First-principles data

r²SCAN+D4 run on rhombohedral bismuth triiodide [R-3] (remark: without LO-TO splitting) finished: highest optical phonon frequency at Γ = 138 1/cm
r²SCAN run on CsRbHfWB2O9 [Cc] (remark: without LO-TO splitting) finished: highest optical phonon frequency at Γ = 1359 1/cm
r²SCAN+U+rVV10 run on CuBeF4 (copper beryllium fluoride) [P21/c] (remark: without LO-TO splitting) finished: highest optical phonon frequency at Γ = 894 1/cm
HSEsol run on ordered BaYZr0.5Ti0.5N3 [C2] (remark: without LO-TO splitting) finished: highest optical phonon frequency at Γ = 759 1/cm
HSEsol run on Rb4LiSn8TeBr3Cl16 [P1] (remark: without LO-TO splitting) finished: highest optical phonon frequency at Γ = 379 1/cm
r²SCAN run on ordered BaHf0.25Ti0.75O3 [R3m] (remark: without LO-TO splitting) finished: highest optical phonon frequency at Γ = 795 1/cm
HSE06 run on FeB2O4 [I-4] (remark: without LO-TO splitting) finished: highest optical phonon frequency at Γ = 996 1/cm
r²SCAN run on HfTiO4 [P2/c] (remark: without LO-TO splitting) finished: highest optical phonon frequency at Γ = 804 1/cm